trigonal Cl6CsPbTl (P312); LDA (remark: doubtful: it relaxed to a cell whose proportions differ from the given one's by over 8%); atomic volume: 33.6 Å³ per atom
cubic AgAuY2 (Fm-3m); PET-OMAD-S (machine-learned potential); bulk modulus B_0: 80 GPa
tetragonal Cd4MgTe5 (I-4m2); TASK; calculated energy band gap: 2.25 eV
hexagonal CdNaP (P-6m2); PBEsol; min. optical phonon freq. at Γ (imag. as negative): 65.49 cm⁻¹
orthorhombic CNV2 (Amm2); HSE06; E_form: -0.60 eV atom⁻¹
monoclinic Br5Fr2Na3 (C2/m); PBEsol; E_form: -1.71 eV atom⁻¹
orthorhombic Cd2MgTe3 (Cmc2_1), under uniaxial strain of -2.25% in the [001] direction, other dimensions fixed; PBEsol; min. optical phonon freq. at Γ (imag. as negative): 25.91 cm⁻¹; average high-frequency dielectric constant: 7.276; long-wavelength index of refraction (isotropic average): 2.697
rhombohedral Ir3Y2Zn (R-3m); r²SCAN+SOC; electronic density of states near the Fermi level (within about 0.2 eV): 0.768 states/eV per atom